rearranged bare monoclinic ZrO2(001) after replacement of 11.2 O/nm² with 2 F each, 1.07 nm² slab cell by HSE06//r2SCAN+rVV10 (remark: a rebuilt layer, which a real surface needn't reach) -> E_v of the slab's upper half relative to E_vac -8.80 eV, E_LUMO − E_vac for the upper half of the slab -3.10 eV
clean (110) surface of rutile-phase GeO2 following HF adsorption to a coverage of 8.4 molecules/nm², 1.07 nm² slab cell by r2SCAN+rVV10 (remark: sensitive to the slab's thickness) -> E_v of the slab's upper half relative to E_vac -8.52 eV, E_LUMO − E_vac for the upper half of the slab -5.01 eV